Calculated properties

| crystal | space group | method | formation enthalpy [eV/atom] |
|---|---|---|---|
| monoclinic NbLiTe<sub>3</sub>O<sub>12</sub> | P2, no. 3 | r2SCAN | -1.5 |
| monoclinic PbCa<sub>5</sub>Te<sub>6</sub> | C2/m, no. 12 | r2SCAN+rVV10 | -1.7 |